First-principles data

When neutral antisite B on the P sublattice in cubic boron phosphide (54-atom supercell) is calculated with PBEsol+D3(BJ), the total spin moment m_s of the cell is 0.000 μB and the highest spin magnetic moment among all atomic sites is 0.000 μB.
When a S atom occupying a Br lattice site in rhombohedral AgNaBr2 (R-3m, no. 166) (1/14 substitution) is calculated with DFT (PBEsol), the total spin moment m_s of the cell is 1 μB and the highest spin magnetic moment among all atomic sites is 0.198 μB.
When a Ru substitutional in β-cobalt (1/27 substitution) is calculated with DFT (PBEsol) (remark: doubtful), the total spin moment m_s of the cell is 41.72 μB.
We ran DFT (r2SCAN) on a neutral native Al interstitial in orthorhombic InBAlAs3 (Imm2, no. 44) (30-atom supercell) and found that its total spin moment m_s of the cell is 1 μB and its highest spin magnetic moment among all atomic sites is 0.053 μB.
We ran DFT (PBEsol) on a C atom occupying a N lattice site (site 4 of 8) in monoclinic GeSi2N4 (Pm, no. 6) (6.25% C-doped) and found that its total spin moment m_s of the cell is 1 μB and its highest spin magnetic moment among all atomic sites is 0.373 μB.
We ran PBE+D3(BJ) on Hg substituting for Ga in a sheet of GaSe (under -1% of biaxial strain in its plane, 12.5% Hg) (remark: doubtful: the moment doesn't fit the electron count, so bands are partly filled on this k-mesh) and found that its total spin moment m_s of the cell is 0.750 μB and its highest spin magnetic moment among all atomic sites is 0.099 μB.
We ran WC on a Fe atom occupying an In lattice site (next to 2 As, 1 P and 1 Sb) in trigonal In6SbAs2P3 (P31m, no. 157) (1/18 substitution) (remark: doubtful: the moment doesn't fit the electron count, so bands are partly filled on this k-mesh) and found that its total spin moment m_s of the cell is 4.737 μB and its highest spin magnetic moment among all atomic sites is 3.391 μB.
We ran DFT (PBE) on an In atom occupying a Ge lattice site in tetragonal ZrGeO4 (zirconium germanate) (P4/nbm, no. 125) (1/4 substitution) and found that its total spin moment m_s of the cell is 1 μB and its highest spin magnetic moment among all atomic sites is 0.100 μB.